1. Al3V2, (100)-oriented slab, around 9 Å thick, {310} surface in the parent cubic setting, substitutional Ga on the outermost Al sites: MS0 computed electronic band gap 0.00 eV
2. Ni5Ge, (100) film, about 11 Å thick, with Pd for the outermost Ni: HISS computed electronic band gap 0.00 eV
3. AgAuLa2Mg4 (Amm2), (110) facet, slab thickness = 9.9 Å: HSE computed electronic band gap 0.00 eV
4. CoNi2Pt2Si4, (11-20)-oriented slab, around 8 Å in thickness: LDA computed electronic band gap 0.00 eV
5. Ba2Cl2PTl (P-6m2): PBE0@PBE computed electronic band gap 2.01 eV
6. stannite Cu2GeHgTe4: GGA-PBEsol computed electronic band gap 0.00 eV
7. GeTe (P4/m): HSE computed electronic band gap 0.00 eV [experiment: GeTe (amorphous): optical gap 0.7 eV (298 K, Tauc extrapolation, optical absorption)]
8. CoGa3Zr2, (10-10)-oriented slab, film thickness ~9 Å, plane indexed on the ordered lattice, Sn replacing the outermost Ga atoms: HSE computed electronic band gap 0.00 eV
9. GeMn2Ta (Fm-3m): HSE computed electronic band gap 0.00 eV
10. Ge2Se6Te (C2/m): HSE computed electronic band gap 0.00 eV
11. B4Mn2Ta (Immm), (010) facet, slab thickness = 4.7 Å: HSE computed electronic band gap 0.00 eV
12. Cl2IK (P63/mmc), (11-20) facet, slab thickness = 10.0 Å: HSE computed electronic band gap 3.29 eV